First-principles data

formula, space group, case, functional, remark, ⁹¹Zr isotropic hyperfine coupling constant [MHz]
ordered Hf0.5Zr0.5O2, Pc, "complex formed by a N-for-O substitution and a Sr-for-Hf substitution (NO–SrHf), polar orthorhombic phase, Hf and Zr in alternate (001) planes, charge +2, spin 1/2, on the O site with 2 Hf and 1 Zr at a mean 2.11 Å, about C1 symmetry, nucleus: Zr with 6 O at 1.99 to 2.48 Å and 1 N at 2.23 Å, 2.23 Å from the atom with the most spin", DD-PBE0 on HSE06 geometries, the isotropic part is numerically unsure by about 3 MHz; the isotropic part lacks core polarization, -18.2
alpha-quartz SiO2, P3221, "complex formed by a S-for-O substitution and a Zr-for-Si substitution (SO–ZrSi), charge -1, spin 1/2, about C1 symmetry, nucleus: Zr with 3 O at 1.97 to 2.00 Å and 1 S at 2.47 Å, part of the defect and with the most spin", HSE06, "hardly checked against measurements for such a metal; much of the isotropic part may be the PAW potential's error; the isotropic part is numerically unsure by about 3 MHz; the orbital term is left out, and may be large; the isotropic part lacks core polarization", -185
monoclinic ZrO2, -, "complex formed by a Cl-for-O substitution and an Y-for-Zr substitution (ClO–YZr), charge +1, spin 1/2, on the O site with 3 Zr at a mean 2.09 Å, about C1 symmetry, nucleus: Zr with 6 O at 2.04 to 2.23 Å and 1 Cl at 2.57 Å, 4.92 Å from the atom with the most spin", DD-PBE0 on HSE06 geometries, this charge is never the stable one; the isotropic part is numerically unsure by about 3 MHz; the isotropic part lacks core polarization, -8.93
zircon (ZrSiO4), -, "complex formed by a N-for-O substitution and an O vacancy (NO–VO), charge 0, spin 1/2, about Cs symmetry, nucleus: Zr with 1 N at 2.11 Å and 7 O at 2.14 to 2.34 Å, 3.55 Å from the atom with the most spin", r2SCAN on HSE06 geometries, this charge is never the stable one; the isotropic part is numerically unsure by about 3 MHz; the isotropic part lacks core polarization; in a test radical the isotropic part was over 25% off the all-electron value, -37.2
2H-AlN, -, "complex formed by a Zr-for-Al substitution and the H interstitial (Zr_Al–H_i), charge -1, spin 1/2, about Cs symmetry, nucleus: Zr with 1 H at 1.85 Å and 5 N at 2.09 to 2.81 Å, part of the defect and with the most spin", PBEsol on HSE06 geometries, "hardly checked against measurements for such a metal; much of the isotropic part may be the PAW potential's error; the isotropic part is numerically unsure by about 3 MHz; the orbital term is left out, and may be large; the isotropic part lacks core polarization", 40.2
bixbyite Y2O3, -, "complex formed by a Zr-for-Y substitution and an Y vacancy (ZrY–VY), charge -1, spin 1/2, on the Y site with 6 O at a mean 2.28 Å and the Y site with 6 O at a mean 2.28 Å, about C1 symmetry, nucleus: Zr with 6 O at 1.98 to 2.28 Å, part of the defect, 5.71 Å from the atom with the most spin", DD-PBE0 on HSE06 geometries, this charge is never the stable one; the isotropic part is numerically unsure by about 3 MHz; the isotropic part lacks core polarization, 0.01